DFT results

Crystal	Symmetry	System	Functional	Remark	Result
C interstitial inside the layer of free-standing monolayer 1T-PtSe<sub>2</sub>	-	-	r2SCAN+rVV10+SOC	the same atoms are lower as another defect; such values missed their lab check	transition level above valence band (+1/0) 0.12 eV; transition level below conduction band (+1/0) 1.27 eV; transition level relative to the vacuum level (+1/0) -5.63 eV; transition level above valence band (0/-1) 1.19 eV; transition level below conduction band (0/-1) 0.20 eV; transition level relative to the vacuum level (0/-1) -4.56 eV
CH2NH adsorbed on Si-terminated ZrSi2(021) (axes c < a < b)	-	-	RPBE//rev-vdW-DF2	the same calculation in rev-vdW-DF2 missed its lab check	adsorption energy (negative if bound) -1.17 eV; formation energy (against CH4(g), NH3(g) and H2(g)) 1.29 eV
clean Ru(0001) surface	-	reaction [CH3O3S]* + Ru(tmm)(CO)3 → [CH3O3S]Ru(tmm)(CO)2* + CO (Ru(tmm)(CO)3 = tricarbonyl(trimethylenemethane)ruthenium) at a full inhibitor layer of methanesulfonic acid (bound by MeSO3H → CH3SO3* + ½ H2; 5.7 per nm²), less one molecule per cell,, 1.57 nm² supercell, gas pressure 10 Pa	transition-state theory on r2SCAN+rVV10	not checked against measurements; with estimated vibrations	log10 of the rate constant of desorption of the gaseous product in s⁻¹ (250 °C) 10.4; log10 of the reaction probability per collision (250 °C) -14.0
HfZrO4	Pc	La on Hf's site, polar orthorhombic phase, Hf and Zr in alternate (001) planes, charge +1, spin 1, about C1 symmetry, nucleus: La with 8 O at 2.29 to 3.04 Å, part of the defect, 4.7 Å from the atom with the most spin	PBEsol on HSE06 geometries	a lower, rearranged state exists; the defect's images may have set the spin's place; the isotropic part lacks core polarization	isotropic ¹³⁹La hyperfine coupling a 42.1 MHz; axial ¹³⁹La hyperfine coupling b (A∥ = a + 2b) 23.0 MHz
freestanding (101)-oriented HfO<sub>2</sub> thin film 8 cation layers thick, cut from the ferroelectric orthorhombic Pca2_1 phase	-	polar direction c, strained +3% along both in-plane directions, compensating ions added per 39 Å² cell: 1 OH⁻ on the positive side, 1 H⁺ on the negative side	r2SCAN+rVV10	not checked against measurements; sensitive to the arrangement of H	vacuum level at the polarization's positive face minus that at its negative face 1.75 eV; change in ionisation energy from the bare film (from the bulk band edge, mean of both faces) 0.17 eV
gaseous CBr3I	-	name: tribromoiodomethane	ωB97M-V without VV10//ωB97X-D3(BJ)	not checked against measurements	mean static electronic polarizability 16.4 Å³
non-crystalline InGaZnO<sub>4</sub>	-	O atom (bonded to 2 In, 1 Ga and 1 Zn; 2.90 Å from the defect) at an O vacancy holding two H (charge 0; as two H on metals; the missing O was bonded to 2 In and 1 Ga; nearest metals In at 2.0 Å, Ga at 2.0 Å, In at 2.9 Å, Ga at 3.6 Å and Ga at 3.9 Å)	DFT (r2SCAN)	such values missed their lab check; a learned potential made the glass; includes a lasting rearrangement of the glass	quadrupole coupling C_Q of ¹⁷O 3.30 MHz; field-gradient asymmetry η 0.79
aqueous half-reaction [CrO3Cl]⁻ + 2 H2O + 3 H⁺ + 3 e⁻ ⇌ [CrCl(OH)3(H2O)2]⁻	-	-	ωB97M-V/SMD//B3LYP-D4 with 12 explicit outer waters	the method's mean absolute error on like measurements is 0.19 V	standard reduction potential vs SHE 1.50 V
(2×1) Si(100) with one fluorine atom chemisorbed on each atom of the surface dimers	-	etch step (*Si)2(*SiF)Si• + HCl(g) → (*Si)2(*SiF)SiCl + H(g) (the dangling bond taking Cl from HCl), 1.18 nm² supercell	HSE06-D3(BJ)//r2SCAN+rVV10	this method missed its lab check on barriers; semilocal DFT tends to lower or remove radicals' barriers	activation barrier (from the adsorbed state) 1.01 eV; transition-state energy (relative to the separated reactants) 0.71 eV; reverse barrier (from the adsorbed products) 0.35 eV; overall barrier (largest rise from any state to a later one, desorption included) 1.01 eV
gas-phase dissociative ionization e⁻ + P(NMe2)2 → P(NMe2)⁺ + NMe2 + 2 e⁻	-	-	CCSD(T)//ωB97X-D3(BJ)	not checked against measurements	thermochemical threshold energy at 0 K 9.59 eV
α-SnO	P4/nmm	P on Sn's site	r2SCAN+rVV10 with HSE06 band edges + a hydrogenic model with r2SCAN's band mass	an unsure finite-size correction; this method missed its lab check	transition level above valence band (+1/0) 0.26 eV; transition level below conduction band (+1/0) 0.01 eV
rock salt magnesium oxide	-	beryllium substitutional on magnesium, charge q = 0, with off-site relaxation of Be, n<sub>def</sub> = 1×10²⁰ cm⁻³, T = 300 K, relaxation-time approx.	r2SCAN + T-matrix and Boltzmann transport	this method missed its lab check	phonon frequency (below which 50% of the heat is carried) 5.6 THz; phonon mean free path (below which 50% of the heat is carried) 32 nm
conversion of adsorbed N<sub>2</sub>H<sub>4</sub> and adsorbed fluorine into adsorbed NH<sub>2</sub>NH and adsorbed HF on Rh(111)	-	-	rev-vdW-DF2	not checked against measurements	reaction energy (each species adsorbed separately) -0.19 eV
gaseous Nb(OH)2	-	name: dihydroxoniobium	ωB97M-V without VV10//ωB97X-D3(BJ)	not checked against measurements	mean static electronic polarizability 9.72 Å³
germanium (100) surface, 2×1 dimer reconstruction, with one hydrogen atom on each dimer atom	-	SiH4 adsorbed, 1.28 nm² surface unit cell	ωB97M-V//r2SCAN+rVV10	not checked against measurements	molecular adsorption energy (negative if bound) -0.28 eV
rutile SnO2	P42/mnm	vacancy of Sn next to interstitial H, charge -3	DFT (r2SCAN)	such values missed their lab check	initial-state O 1s binding-energy shift from the perfect crystal (mean over 2 atoms 3.5 Å from the defect's centre) -0.94 eV
product complex of the gas-phase protolysis Ru(EtCp)(dmpd) + N2H4 → Ru(NH2NH)(dmpd) + EtCpH	-	singlet; EtCpH: 1-ethylcyclopentadiene, dmpd: 2,4-dimethylpentadienyl	PBE0-D3(BJ)//ωB97X-D3(BJ)	not checked against measurements	enthalpy at 298 K relative to the separated reactants 81.8 kJ/mol
TiO<sub>2</sub> in the rutile structure with Sn occupying 1 of the Ti sites in 8 formula units	-	(001) film at -2% biaxial strain, space group Immm, the ideal rutile cell's axes a ≤ b	PBEsol on r2SCAN+rVV10 geometries	not checked against measurements; functionals give different space groups	mean Born effective charge of O along a -3.07 e; mean Born effective charge of O along b -3.07 e; mean Born effective charge of O along c -3.55 e
a-SiO<sub>2</sub> (4.1 OH/nm²)	-	reaction O-[C8H11O2Si]* + MoCl5 → O-MoCl4* + [C8H11O2Si]Cl at a full inhibitor layer of trimethoxy(phenyl)silane (bound by SiPh(OMe)3 + H* → SiC8H11O2* + CH4O; 2.1 per nm²), 1.45 nm² surface unit cell	r2SCAN+rVV10	not checked against measurements; an unconfirmed saddle; one patch of a glass that a learned potential made; the slab has a lower form	transition-state energy (relative to the separated reactants) 1.41 eV; activation barrier (from the adsorbed state) 2.09 eV
F-covered NiAl(110) surface with Al/Ni termination (atomic F adlayer)	-	0.94 nm² surface supercell	rev-vdW-DF2	not checked against measurements	mean formation energy per adsorbate (1.1 per nm², against F2(g)) -3.71 eV
gas-phase dissociative electron attachment e⁻ + ZnMe(NSi2H6) → ZnMe⁻ + NSi2H6	-	-	PBE0-D3(BJ)//ωB97X-D3(BJ)	not checked against measurements	thermochemical threshold energy at 0 K 3.18 eV
Ge on Ti's site in amorphous TiN	-	mean over sites	PBEsol on r2SCAN geometries	not checked against measurements; a learned potential made the glass	substitution energy (against bulk Ge and bulk Ti) 4.11 eV
rock salt Al0.83Sc0.17N with Lu on 4.17% of the cation sites	-	stress-free, one quasi-random Al38Sc8Lu2N48 cell	r2SCAN+rVV10	not checked against measurements	lattice constant a 4.165 Å
InAs (F-43m) with Ge replacing 3.7% of the As atoms (6.6×10²⁰ cm⁻³)	-	periodically arranged neutral impurities, cell dimensions from r2SCAN+rVV10 for the undoped crystal, no spin-orbit interaction	HSE06 on r2SCAN geometries	not checked against measurements	band velocity relative to the undoped band's (corrected for the array's band folding, at the Fermi surface) 1.01; spectral weight kept by the unfolded band (at the Fermi surface) 83 %; share of the band on Ge (at the Fermi surface) 10 %; share of the band on the replaced atom before doping (at the Fermi surface) 2.7 %
a-InGaZnO (In:Ga:Zn = 2:1:1)	-	O atom (bonded to 2 In and 1 Ga; 2.99 Å from the defect) at an O vacancy holding two H (charge 0; as two H on metals; the missing O was bonded to 2 Ga and 1 Zn; nearest metals Ga at 1.9 Å, Zn at 1.9 Å, Ga at 2.2 Å, Ga at 2.8 Å and In at 3.6 Å)	HSE06 on r2SCAN geometries	such values missed their lab check; a learned potential made the glass; includes a lasting rearrangement of the glass	quadrupole coupling C_Q of ¹⁷O 5.10 MHz
bare W(100)	-	one impact of a neutral 15 eV He atom, incident along the normal, on a line that passes 1.65 Å from W at the top and 1.80 Å from W at the top, slab at 0 K, depths below the host's highest atom, negative above it	r2SCAN molecular dynamics	one trajectory, not a mean	distance from the projectile to its nearest atom (at 16.2 fs) 1.17 Å; distance from the projectile to its nearest atom (at 18.8 fs) 1.50 Å; distance from the projectile to its nearest atom (at 25.7 fs) 1.78 Å; distance from the projectile to its nearest atom (at 28.4 fs) 2.26 Å; distance from the projectile to its nearest atom (at 31.1 fs) 2.69 Å; distance from the projectile to its nearest atom (at 36.2 fs) 3.75 Å
alpha-alumina	-	beryllium substitutional on aluminum	r2SCAN with HSE06 band edges + a polaron self-interaction correction	such peaks were too low in GaN; this method missed its lab check on levels	emission peak if radiative (electron capture at charge 0) 4.55 eV
NH<sub>2</sub>⁺ + MoCl + 2e⁻ fragmentation channel of gas-phase MoCl(NH<sub>2</sub>) under electron impact	-	-	r2SCAN-D4//ωB97X-D3(BJ)	not checked against measurements	thermochemical threshold energy at 0 K 14.37 eV
β-Si<sub>3</sub>N<sub>4</sub>(0001) terminated with 6.0 NH<sub>2</sub> and 6.0 NH groups per nm²	-	reaction N-MoF5* + NH3 → N-MoF4(NH2)* + HF (co-reactant's ligand exchange; following N-H* + MoF6 → N-MoF5* + HF; the grafted Mo is bonded to one N of the surface; one surface proton has also moved), surface cell area 1.50 nm²	rev-vdW-DF2//r2SCAN+rVV10	not checked against measurements	adsorption energy before reaction (negative if bound) -0.43 eV; reaction energy (from the separated reactants to the separated products) 0.60 eV; reaction energy (from the separated reactants to the separated products, at the best site found) 0.55 eV; reaction energy (from the separated reactants to the adsorbed products, before desorption) 0.07 eV; desorption energy of the gaseous product 0.53 eV
gas-phase reaction In(OEt) → In(OH) + C2H4	-	-	PBE0-D3(BJ)	not checked against measurements	reaction enthalpy at 298 K 66.6 kJ/mol; reaction entropy at 298 K and 1 bar 145 J/(mol K)
the gas-phase reaction Sb(OSiMe3)3 → Sb(OSiMe3)2 + OSiMe3	-	-	ωB97M(2)//PBE0-D3(BJ)	not checked against measurements	bond dissociation enthalpy at 298 K 408.7 kJ/mol
Al<sub>0.83</sub>Sc<sub>0.17</sub>N (wurtzite, compensated vacancies, cation sites 2.08% vacant, N sites 2.08% vacant)	-	zero stress, one Al<sub>39</sub>Sc<sub>8</sub>N<sub>47</sub> SQS supercell, best unconstrained minimum-energy path found for switching 48 f.u.	DFT (r2SCAN)	not checked against measurements	switching barrier 62.5 meV per formula unit